First-principles data

- amorphous-phase SiO2, one CO2 molecule: r²SCAN+rVV10 (remark: not checked against measurements; a learned potential made the glass) E_sol (most stable site, vs. free gas, < 0 if bound, median of 5 cells) -0.47 eV, solution energy E_sol including ZPE at the lowest-energy site (vs. the free gas, negative = bound, median of 5 cells) -0.45 eV